{"compound": "clean InN(0001)-2×2 with In adatoms", "system": "reaction N2H4(g) → N2H3* + H* (dissociative adsorption; N2H3 goes to the In rest atom and H to the In adatom) at an adatom and the nearest rest atom (bare In and bare In), 1.30 nm² cell", "method": "r2SCAN+rVV10", "remark": "this method missed its lab check on barriers; a structure isn't fully relaxed; its electronic state is in doubt; the surface has already gained unpaired spins", "activation barrier relative to the adsorbed state [eV]": 1.35}
{"compound": "pristine Co(0001) surface", "system": "reaction CoCp2 → Co(C5H5)* + C5H5* (dissociative adsorption), 0.84 nm² cell", "method": "r2SCAN+rVV10", "remark": "this method missed its lab check on barriers; a barrierless path may exist; a higher saddle may lie on the way; the saddle covers only part of the step", "activation barrier relative to the adsorbed state [eV]": 0.29, "ΔETS with reactants at infinite separation as reference [eV]": -0.94, "activation energy for the back reaction [eV]": 2.01, "energetic span δE, max(Ej − Ei) with state j after state i [eV]": 0.29}
{"compound": "(111) surface of germanium with every outermost atom terminated by a single hydrogen atom", "system": "etch step (*Ge)GeH(OH)2 → *GeH + Ge(OH)2(g) (Ge(OH)2 leaving), 1.25 nm² cell", "method": "HSE06-D3(BJ)//r2SCAN+rVV10", "remark": "r2SCAN+rVV10 missed its lab check on barriers", "activation energy Ea [eV]": 1.97, "Ea,rev (from adsorbed products) [eV]": 1.29}
{"compound": "bare β-Ga2O3(010)", "system": "reaction H2 → H* + H* (dissociative adsorption), 1.37 nm² cell", "method": "r2SCAN+rVV10", "remark": "this method missed its lab check on barriers", "activation barrier relative to the adsorbed state [eV]": 0.05, "ΔETS with reactants at infinite separation as reference [eV]": -0.21}
{"compound": "otherwise H-saturated Si(110)", "system": "reaction SiHCl3(g) → SiCl3* + H* (dissociative adsorption) at two top atoms that face each other across a trough (bare Si and bare Si), 1.25 nm² cell", "method": "r2SCAN+rVV10", "remark": "this method missed its lab check on barriers", "activation barrier relative to the adsorbed state [eV]": 0.25, "ΔETS with reactants at infinite separation as reference [eV]": -0.06, "activation energy for the back reaction [eV]": 2.24, "energetic span δE, max(Ej − Ei) with state j after state i [eV]": 0.25}
{"compound": "Si0.5Ge0.5(100)-(2×1), with one H on each dimer atom", "system": "etch step (*Ge)(*Si)GeF2 + HF(g) → (*Si)GeF3 + *GeH (HF breaking the Ge-Ge back bond; once the site has reacted with 1 HF), at the Ge that starts bonded to F at 1.75, F at 1.77, Si at 2.39 and Ge at 2.43 Å, whose 2.43 Å bond breaks, 1.22 nm² cell", "method": "HSE06-D3(BJ)//r2SCAN+rVV10 with a ωB97M-V cluster correction", "remark": "r2SCAN+rVV10 missed its lab check on barriers; one random arrangement of the alloy", "activation barrier relative to the adsorbed reactants [eV]": 2.22, "saddle-point energy relative to the separated-reactant asymptote [eV]": 1.81, "energy barrier for the reverse reaction [eV]": 1.83}
{"compound": "hydroxylated monoclinic HfO2(-111) surface bearing 2.3 terminal OH and 2.3 bridging OH per nm²", "system": "reaction O-Mg(C5H5)* + H2O → O-Mg(OH)* + CpH (co-reactant's ligand exchange; following O-H* + MgCp2 → O-Mg(C5H5)* + CpH; the grafted Mg is bonded to two O and one OH of the surface), 1.31 nm² cell", "method": "r2SCAN+rVV10", "remark": "this method missed its lab check on barriers; a higher saddle may lie on the way; the barrier may be largely the molecule's release from another site; the saddle covers only a later part of the step", "energy barrier relative to the adsorbed reactants [eV]": 0.79, "saddle-point energy relative to the reactant asymptote [eV]": -0.66, "maximum rise in energy from any state to a later one on the full reaction and desorption profile [eV]": 1.31}
{"compound": "(101) surface of α-cristobalite SiO2 with 4.9 Q³ silanols per nm²", "system": "reaction O-B(OEt)2* + H2O → O-B(OH)(OEt)* + EtOH (co-reactant's ligand exchange; following O-H* + B(OEt)3 → O-B(OEt)2* + EtOH; the grafted B is bonded to one O of the surface), 1.63 nm² cell", "method": "HSE06-D3(BJ)//r2SCAN+rVV10 with a CCSD(T) cluster correction", "remark": "r2SCAN+rVV10 missed its lab check on barriers", "energy barrier relative to the adsorbed reactants [eV]": 0.92, "saddle-point energy relative to the reactant asymptote [eV]": 0.22, "activation barrier for the reverse reaction, starting from the adsorbed products [eV]": 0.75, "maximum rise in energy from any state to a later one on the full reaction and desorption profile [eV]": 1.03}
{"compound": "AlN(10-10), with one NH2 on each top Al and one H on each top N", "system": "reaction N-AlEt2* + NH2 → N-AlEt(CH2CH2)* + NH3 (hydrogen abstraction by a radical; following N-H* + AlEt3 → N-AlEt2* + C2H6; the grafted Al is bonded to one N and one NH2 of the surface), 0.93 nm² cell", "method": "HSE06-D3(BJ)//r2SCAN+rVV10", "remark": "not checked against measurements", "energy barrier relative to the adsorbed reactants [eV]": 0.35, "saddle-point energy relative to the reactant asymptote [eV]": -0.02, "activation barrier for the reverse reaction, starting from the adsorbed products [eV]": 1.07, "maximum rise in energy from any state to a later one on the full reaction and desorption profile [eV]": 0.44}
{"compound": "amorphous InGaZnO4", "system": "reaction Ga-O + H2O → Ga-OH + H-O of one molecule with one Ga-O bond, at one 1.84 Å bond picked as typical, with the attacked Ga bonded to 4 O, and the leaving O to 2 Ga and 1 Zn at angles of 118° and 122° to the bond", "method": "r2SCAN on r2SCAN+rVV10 geometries", "remark": "barely checked against measurements; a learned potential made the glass; other bonds change too; probably about 0.2 eV too low, to judge by coupled cluster on molecules; the search is unsure in glasses with a metal; includes the molecule's move from another atom, where it may react more easily; the attacked bond doesn't fully break", "activation barrier ΔE‡ referenced to the molecule's most stable precursor state at the bond [eV]": 0.20}
{"compound": "β-Si3N4(0001) with respective NH2 and NH surface densities of 6.0 and 6.0 nm⁻²", "system": "reaction N-Zr(NH2)(NMe2)2* + NH3 → N-Zr(NH2)2(NMe2)* + HNMe2 (co-reactant's ligand exchange; following N-H* + Zr(NMe2)4 → N-Zr(NMe2)3* + HNMe2 and then N-Zr(NMe2)3* + NH3 → N-Zr(NH2)(NMe2)2* + HNMe2; the grafted Zr is bonded to one NH and one NH2 of the surface), 1.50 nm² cell", "method": "HSE06-D3(BJ)//r2SCAN+rVV10 with a ωB97M-V cluster correction", "remark": "r2SCAN+rVV10 missed its lab check on barriers", "energy barrier relative to the adsorbed reactants [eV]": 0.95, "saddle-point energy relative to the reactant asymptote [eV]": 0.39, "activation barrier for the reverse reaction, starting from the adsorbed products [eV]": 0.88, "maximum rise in energy from any state to a later one on the full reaction and desorption profile [eV]": 0.95}
{"compound": "GaN(0001)-(2×2):H with N adatoms", "system": "reaction AlCl3(g) + H* → AlCl2* + HCl(g) (exchange with a surface group; the molecule's Cl atom bonds to the surface group's H atom, and the rest of the molecule stays on the surface) at a surface N adatom, 1.05 nm² cell", "method": "HSE06-D3(BJ)//r2SCAN+rVV10", "remark": "not checked against measurements; a lower path may exist; no saddle was found", "activation barrier relative to the adsorbed state [eV]": 3.85}
{"compound": "H-covered Ge(001)-2×1", "system": "reaction CH3(g) + H* → CH4(g) (abstraction by a radical) at a surface Sn atom next to Ge, 2.56 nm² cell", "method": "r2SCAN+rVV10", "remark": "this method missed its lab check on barriers; no saddle was found; the barrier from the intact adsorbed state is unknown", "reaction barrier referenced to the starting point of the path [eV]": 0.00, "maximum uphill energy along the full pathway through desorption, from any state to any later one [eV]": 0.14}
{"compound": "unpassivated GaSb(110) surface", "system": "etch step CH2F2(g) → CH2F (on 1 Sb) + F (on 1 Ga) (CH2F2 breaking its C-F bond), 1.58 nm² cell", "method": "HSE06-D3(BJ)//r2SCAN+rVV10", "remark": "not checked against measurements", "activation barrier relative to the adsorbed reactants [eV]": 1.02, "saddle-point energy relative to the separated-reactant asymptote [eV]": 0.72, "energy barrier for the reverse reaction [eV]": 1.41, "overall barrier height (largest energy of any state relative to any preceding state) [eV]": 1.02}
{"compound": "otherwise bare InAs(110)", "system": "reaction AsH3(g) + Cl* → AsH2* + HCl(g) (exchange with a surface group; the molecule's H atom bonds to the surface group's Cl atom, and the rest of the molecule stays on the surface) at a surface In atom, a neighbouring As bears H, 1.57 nm² cell", "method": "HSE06-D3(BJ)//r2SCAN+rVV10", "remark": "not checked against measurements; no saddle was found", "activation barrier relative to the adsorbed state [eV]": 1.41}
{"compound": "hydroxylated MgO(111), with 13.1 bridging OH per nm²", "system": "reaction O-H* + ZnEt2 → O-ZnEt* + C2H6 (first ligand exchange), 0.91 nm² cell", "method": "HSE06-D3(BJ)//r2SCAN+rVV10", "remark": "r2SCAN+rVV10 missed its lab check on barriers", "energy barrier relative to the adsorbed reactants [eV]": 0.74, "saddle-point energy relative to the reactant asymptote [eV]": -0.16, "activation barrier for the reverse reaction, starting from the adsorbed products [eV]": 1.65, "maximum rise in energy from any state to a later one on the full reaction and desorption profile [eV]": 0.74}